Computed values

At the optB86b-vdW level, La₃Y₂LuSe₃S₃ [Cm] shows a D(E) averaged from about 0.4 eV below to about 0.4 eV above EF of 0.484 states/eV per atom.
According to HSE06, SrZn₂AlSi [C2] has a D(E) averaged from about 0.4 eV below to about 0.4 eV above EF of 0.192 states/eV per atom.
At the optB88-vdW level, Cd₃HgTl₄Cl₄ [I4̄2m] shows a D(E) averaged from about 0.4 eV below to about 0.4 eV above EF of 0.095 states/eV per atom.
According to LAK, Sr₂Ir [Fm3̄m] has a D(E) averaged from about 0.4 eV below to about 0.4 eV above EF of 0.669 states/eV per atom.
According to SOGGA, ZnWSe₄ [C2/c] (pressurized to 3 GPa) has a D(E) averaged from about 0.4 eV below to about 0.4 eV above EF of 0.363 states/eV per atom.
At the r2SCAN level, ZrTi2N [C2/m] shows a D(E) averaged from about 0.4 eV below to about 0.4 eV above EF of 0.551 states/eV per atom.
At the PBEsol level, Nb₆Pt₃CuNi₂ [C2/m] (pressurized to 10 GPa) shows a D(E) averaged from about 0.4 eV below to about 0.4 eV above EF of 0.642 states/eV per atom.
According to HSE06, ZrTa2SiC2 [P63mc] has a D(E) averaged from about 0.4 eV below to about 0.4 eV above EF of 0.294 states/eV per atom.
According to HSE06, BaCa₃Zn₄Ge₄ [C2/m] (uniaxial strain ∥ [001]: -2.4%, transverse dimensions constant) has a D(E) averaged from about 0.4 eV below to about 0.4 eV above EF of 0.138 states/eV per atom, a strain energy Es of 6.087 meV atom⁻¹ and a uniaxial tensile stress (negative in compression) of -3.506 GPa.
At the r2SCAN level, V₈SiGe₃ [P422] (with the lattice vectors of Mo₈SiGe₃) shows a D(E) averaged from about 0.4 eV below to about 0.4 eV above EF of 1.022 states/eV per atom.
According to PBEsol, GaAl5N5P [P3m1] (+1% biaxial strain in the (0001) plane) has a D(E) averaged from about 0.4 eV below to about 0.4 eV above EF of 0.081 states/eV per atom, a strain energy Es of 2.420 meV atom⁻¹ and an average in-plane stress (tensile positive) of 3.254 GPa.
At the optB86b-vdW level, Zr₂VW [R3̄m] shows a D(E) averaged from about 0.4 eV below to about 0.4 eV above EF of 1.390 states/eV per atom and a max. atomic spin moment ms of 1.794 μ_B.